First-principles data

Compound  Space group  Method  Remark  Mixing enthalpy with respect to R-3c AgTaO3 and R-3c AgSbO3 [meV/atom]
Ag2TaSbO6  R-3, No. 148  GGA-PBEsol  doubtful: it includes the strain energy of another functional's geometry  -7.176